GaEt3 adsorbed on Si(111), with one H on each top Si atom, coverage 0.87 per nm², intact by ωB97M-V//r2SCAN+rVV10 (remark: not checked against measurements) -> E_ads (negative for stable adsorption) -0.64 eV
gas-phase reaction SiH3(CF3) → SiH2 + CHF3 by transition-state theory on r2SCAN-D4//PBE0-D3(BJ) (remark: not checked against measurements) -> common logarithm of the unimolecular rate coefficient in the high-pressure limit (s⁻¹), 200 °C -17.4, common logarithm of the unimolecular rate coefficient in the high-pressure limit (s⁻¹), 300 °C -12.0, common logarithm of the unimolecular rate coefficient in the high-pressure limit (s⁻¹), 400 °C -8.2
conversion of Mo(CH2CHCHCH2)3(g) + 3/2 NH3(g) into Mo(s) + 21/4 C2H4(g) + 3/2 HCN(g) by rev-vdW-DF2 (remark: this method missed its lab check, putting depositions too far uphill) -> reaction energy (electronic) 3.26 eV, Gibbs reaction energy at 200 °C, all gases at 1 bar each -0.71 eV, Gibbs reaction energy at 300 °C, all gases at 1 bar each -1.46 eV, Gibbs reaction energy at 400 °C, all gases at 1 bar each -2.20 eV
amorphous InGaZnO4 with 6.9 OH per nm², reaction O-InMe(dmp)* + H2O → O-In(OH)(dmp)* + CH4 (co-reactant's ligand exchange; following O-H* + InMe2(dmp) → O-InMe(dmp)* + CH4; the grafted In is bonded to two O of the surface; dmp = 3-dimethylaminopropyl), 1.16 nm² cell by transition-state theory on r2SCAN+rVV10 (remark: this method missed its lab check on barriers; one patch of a glass that a learned potential made; the barrier may be largely the molecule's release from another site) -> lg(r/s⁻¹) per vacant site for reaction from the gas phase at 200 °C and 1 Torr -3.2, lg(r/s⁻¹) per vacant site for reaction from the gas phase at 300 °C and 1 Torr -2.2, lg(r/s⁻¹) per vacant site for reaction from the gas phase at 400 °C and 1 Torr -1.5, decadic logarithm of the unimolecular rate constant (s⁻¹) for reaction of the adsorbed complex at 100 °C -5.2, decadic logarithm of the unimolecular rate constant (s⁻¹) for reaction of the adsorbed complex at 200 °C -1.2, decadic logarithm of the unimolecular rate constant (s⁻¹) for reaction of the adsorbed complex at 300 °C 1.4
α-Al2O3, N_{O}, charge +3 by r2SCAN meta-GGA (remark: such values missed their lab check) -> initial-state O 1s core-level binding energy shift relative to the pristine crystal for an atom 1.8 Å from the defect center 4.20 eV, initial-state O 1s core-level binding energy shift relative to the pristine crystal for an atom 2.0 Å from the defect center 4.23 eV, initial-state O 1s ΔBE referenced to the defect-free host (1 atom, distance to defect center 2.6 Å, algebraic minimum over 2 nonequivalent sites at that distance) 1.44 eV, initial-state O 1s core-level shift (CLS, binding-energy scale) from pristine bulk for one atom in the shell 2.6 Å from the defect center, higher in value of the shell's 2 site classes 1.50 eV, initial-state O 1s ΔBE referenced to the defect-free host (1 atom, distance to defect center 2.7 Å, algebraic minimum over 2 nonequivalent sites at that distance) 0.91 eV, initial-state O 1s core-level shift (CLS, binding-energy scale) from pristine bulk for one atom in the shell 2.7 Å from the defect center, higher in value of the shell's 2 site classes 1.04 eV
free-standing ZrO2 slab (parent phase: polar orthorhombic Pca21, orientation: (101), cation layers: 8), polar axis c, with 1 × (F⁻ added on the positive face and H⁺ added on the negative face) per 37 Å² cell by PBEsol on r2SCAN+rVV10 geometries (remark: not checked against measurements) -> surface energy per unit area (mean of both faces, relative to the crystal and free HF at 0 K) 1.05 J/m², formation energy relative to monoclinic P21/c bulk and gas-phase HF at 0 K 354.9 meV per cation, ΔE_bulk of the parent phase relative to the m-phase (P21/c) 52.3 meV per cation, reaction energy ΔE per +/− charge pair deposited on the surfaces of the adsorbate-free slab, with HF as reactant (negative if downhill) -3.415 eV
Ru(Me-amd)(CO)2 adsorbed on Ru(0001), Me-amd: N,N'-dimethylacetamidinate by rev-vdW-DF2 -> shortest ruthenium-ruthenium bond from adsorbate to surface 2.52 Å, shortest N-Ru distance (adsorbate N, surface Ru) 2.08 Å, shortest C-Ru distance (adsorbate C, surface Ru) 2.04 Å, longest Ru-N bond length in the adsorbate 2.12 Å, longest C-N bond length in the adsorbate 1.48 Å, C–C bond distance in the adsorbate 1.51 Å
ZrO2:Si (6.25 cat%) in the monoclinic P21/c phase, stress-free, one quasi-random Zr30Si2O64 cell by HSE06 hybrid DFT (remark: not checked against measurements) -> mean optical dielectric constant 4.41
aq. H2O2 oxidation of GeH2(OH)-TeGeH3 (Ge-Te bond, GeTe cluster model), 3 further explicit waters, etchant at 1 mol/L, multistep oxidation by LC-ωPBE-D3(BJ)/SMD//B3LYP-D4 (remark: this method missed its lab check; the change with temperature is unreliable; B3LYP-D4 and ωB97M-V disagree, so the saddle may be misplaced) -> common logarithm of the transition-state theory (TST) rate per bond per second in 1 molar etchant at 80 °C -9.7
the reaction AlH(CH3)2I* → AlH(CH3)2* + I* on Al-terminated Al3Ta(110) by harmonic transition-state theory on rev-vdW-DF2 (remark: this method missed its lab check on barriers; the barrier may be too low, as DFT didn't follow the whole path) -> log₁₀ of the forward rate constant k_f (s⁻¹) at 200 °C 7.8, log₁₀ of the forward rate constant k_f (s⁻¹) at 300 °C 8.5, log₁₀ of the forward rate constant k_f (s⁻¹) at 400 °C 9.0, log10 of the site-normalized backward rate constant in s⁻¹ at unit coverages, 300 °C 6.1
loss of one H atom from adsorbed CH3CH(CH3)NH2 to the Al/Ni-terminated NiAl(110) surface, leaving CH3CH(CH3)NH* and H* by RPBE//rev-vdW-DF2 (remark: not checked against measurements) -> surface reaction energy ΔE, each adsorbate in its own cell 0.41 eV
amorphous carbon-doped silicon oxide (SiCOH) with a methyl/Si molar ratio of unity (represented by Si22C22O33H66), reaction Si-O + H2O → Si-OH + H-O of one molecule with one Si-O bond, at one 1.65 Å bond picked for a low transition state and for a low product, with the attacked Si bonded to 3 O and 1 C, and the leaving O to 2 Si at an angle of 128° to the bond by transition-state theory on r2SCAN+rVV10 (remark: not checked against measurements; the glass is a bond-switching model; may be several orders of magnitude too high; no tunnelling or back reaction) -> log₁₀ of the elementary-step rate constant in s⁻¹ once the molecule has reached the bond, at 25 °C -11.1, log10 of the number of reactions per bond per second at 25 °C when equilibrated with the gas at 1 bar -11.8
gas-phase NiF⁺ production via e⁻ + NiF(OH) → NiF⁺ + OH + 2e⁻ by CCSD(T)//ωB97X-D3(BJ) (remark: not checked against measurements) -> thermochemical threshold at 0 K 13.45 eV
bixbyite In2O3, La_{In}, C2-symmetric In site, neutral by DFT (PBEsol) -> d(La–O) for the 2 closest O atoms 2.29 Å, k_stretch(La–O) for the 2 nearest O atoms 6.1 eV/Å², La–O distance (3rd to 4th nearest O atoms) 2.36 Å, La–O stretching force constant for the 3rd to 4th nearest O atoms 4.9 eV/Å², distance from La to each of its 5th through 6th closest O neighbors 2.42 Å, radial spring constant between lanthanum and the 5th to 6th closest oxygen atoms 3.5 eV/Å²
the gas-phase protolysis SiH2I2 + HCl → SiHClI2 + H2 by CCSD(T)//ωB97X-D3(BJ) (remark: the same calculation in ωB97M-V missed its lab check on activation energies; its basis overbinds saddles with such heavy atoms, so the barrier is probably too low) -> singlet TS enthalpy relative to isolated reactants (T = 298 K) 164.6 kJ/mol
polar orthorhombic (Pca21) Hf0.5Zr0.5O2 with Mn on 3.12% of the cation sites and compensating vacancies on 1.56% of the O sites, stress-free, one quasi-random Zr16Hf15MnO63 cell, single domain, axis 1 the long one and 3 along the polarization as counted from fluorite by r2SCAN meta-GGA (remark: not checked against measurements) -> piezoelectric tensor component d33 -1.4 pm/V, piezoelectric tensor component d31 -3.4 pm/V, piezoelectric tensor component d32 -2.5 pm/V, piezoelectric tensor component d15 -3.3 pm/V, piezoelectric tensor component d24 7.8 pm/V, effective d33,f of a film clamped by its substrate, along c -3.11 pm/V
substitutional oxygen impurity on a host site 0.7 Å below the stepped (211) face of rhodium, O relaxes off the site by RPBE on rescaled rev-vdW-DF2 geometries (remark: the same calculation in rev-vdW-DF2 missed its lab check on pure metals; metastable, as the impurity lies lower away from the site) -> ΔE for host + H2O(g) → host with O replacing one Rh + H2(g) + Rh(s) 1.94 eV, energy of segregation from the corresponding site 4.5 Å deep to this site (negative if favorable) -1.93 eV
free-standing Hf0.5Zr0.5O2 slab (parent phase: monoclinic P21/c, orientation: (-111), cation layers: 3), Hf and Zr in alternate planes, in-plane lattice relaxed, with areas as cut, bare by one-shot HSE06 on r2SCAN+rVV10 orbitals and geometries (remark: this method missed its lab check; the k-mesh can miss a band edge) -> ionisation energy from the bulk band edge (mean of both faces) 7.94 eV
hydroxylated (010) surface of β-Ga2O3 with OH densities of 5.8 nm⁻² (terminal) and 5.8 nm⁻² (bridging), Hf atom (in C6H18HfN3; bonded to 3 N, and to 4 O of the surface) of the adsorbed product of the step O-H* + Hf(NMe2)4 → O-Hf(NMe2)3* + HNMe2, coverage 0.73 per nm² by PBEsol ΔSCF on r2SCAN+rVV10 geometries (remark: not checked against measurements; the product may have lower forms; less sure for a transition metal in a compound) -> ΔBE(Hf 4f7/2) vs. Hf bound to 4 N in Hf(NMe2)4(g) 0.18 eV
the reaction CHCHCHCHCHC* → CHCHCCHCHC* + H* on Co(0001) by harmonic transition-state theory on RPBE//rev-vdW-DF2 -> log₁₀ of the forward rate constant k_f (s⁻¹) at 200 °C 6.8, log₁₀ of the forward rate constant k_f (s⁻¹) at 300 °C 8.0, log₁₀ of the forward rate constant k_f (s⁻¹) at 400 °C 8.9, log10 of the site-normalized backward rate constant in s⁻¹ at unit coverages, 300 °C 8.0
gaseous PbBr⁻, triplet, anion of: lead monobromide by ωB97X-D3(BJ) -> zero-point vibrational energy 0.010 eV, ω_e 165 cm^-1
cleavage of adsorbed TaNI into adsorbed TaI and one N adatom on the N-terminated (10-11) face of epsilon-TaN by optB88-vdW//rev-vdW-DF2 (remark: the same calculation in rev-vdW-DF2 missed its lab check; the saddle has no imaginary mode on a rigid slab) -> energy barrier for the surface reaction from the adsorbed initial state 1.33 eV
one Au adatom on unsupported graphene with a double vacancy whose 4 dangling bonds are each capped by one H by r2SCAN+rVV10 (remark: not checked against measurements) -> out-of-plane migration barrier through the layer from the landing site 2.08 eV
gaseous (diisopropylamino)silane (SiH3(NiPr2)), Si atom (bonded to 3 H and N), isolated molecule by RPBE ΔSCF on r2SCAN+rVV10 geometries -> Si 2p3/2 binding energy (referenced to the vacuum level, calibrated to one measured line) 106.35 eV, ΔBE(Si 2p3/2) vs. gas-phase SiH4 (reference Si bonded to 4 H) -0.75 eV